First-principles data

TPSS run on monoclinic SiGe [C2, #5], (100) face, 3.5 Å thick hydrogen-passivated film finished: electron affinity = 2.46 eV
optB86b-vdW run on Li3BrI2 [Imm2], (100) surface, 10.9 Å film finished: ionization potential = 6.65 eV